First-principles data

PET-OMAD-S (machine-learned potential) run on SrHg2Si2 (I4/mmm) (remark: without LO-TO splitting) finished: highest Γ-point phonon frequency = 222 cm⁻¹
HSE06 run on In2HfY2 (Immm) finished: electronic DOS in a window of about ±0.2 eV centered on the Fermi energy = 0.895 states/eV per atom
r²SCAN run on InAu6Mg (P-6m2) finished: ρ_calc = 15.37 g/cm^3, avg. NN distance rNN = 2.904 Å, lattice constant a = 5.843 Å, c-axis length = 4.828 Å, ⟨dNN⟩ (Au site, 12-fold coordination) = 2.934 Å
MACE-MPA-0 (machine-learned potential) run on Ga6Ca4O13 (I-43m) finished: longitudinal sound velocity vl (polycrystalline) = 5.762 km s⁻¹, transverse sound velocity vt of the polycrystalline aggregate = 2.712 km s⁻¹, θD from elastic constants = 357.7 K
GGA-PBEsol run on Al4RuNbTi2 (Pmmm) finished: electronic DOS in a window of about ±0.2 eV centered on the Fermi energy = 0.701 states/eV per atom
HSE06 run on MnCo (Pmma), at 8 GPa finished: min. optical phonon freq. at Γ (imag. as negative) = 167.8 cm⁻¹
HSEsol run on CdHgBe5S7 (R3m) finished: calculated lowest direct band-gap energy E_dir = 2.186 eV
r²SCAN run on ordered Al0.5Ga1.5Se3 (P1) finished: heat of formation = -0.78 eV per atom